## SrAlAs (101) (#62)
r2SCAN results
r2SCAN-calculated energy of nondissociative adsorption of N2: -0.22 eV

## Ca2PdGa3 (20-1) (#8)
r2SCAN results
r2SCAN-calculated energy of nondissociative adsorption of N2: -0.27 eV

## Mn3Al2Ge (Cmmm), (131) surface
r2SCAN results
r2SCAN-calculated energy of nondissociative adsorption of N2: -0.17 eV

## L10 FeNi (101) (#123)
r2SCAN results
r2SCAN-calculated energy of nondissociative adsorption of N2: -0.31 eV